Crystal	System	Functional	Remark	Result
gas-phase dissociation Hnacnac → CH3NC(CH3)CHC(CH3)NH + CH3	parent molecule: N,N'-dimethyl-2,4-pentanediimine (enamine)	r2SCAN-D4//ωB97X-D3(BJ)	not checked against measurements	BDE at 0 K 2.87 eV
wurtzite-type AlN with calcium substituted on 4.17% and titanium on 4.17% of the cation sites	stress-free, one quasi-random Al44Ca2Ti2N48 cell, single domain	r2SCAN	not checked against measurements	e33 1.57 C/m2; e31 -0.56 C/m2; e15 -0.29 C/m2; e31,f -1.09 C/m2